Calculated properties

[r²SCAN] ScHf2Pt2 [P4/mbm]: energy of formation = -0.98 eV per atom
[r²SCAN] NaBaClF2 [P4mm]: energy of formation = -3.29 eV per atom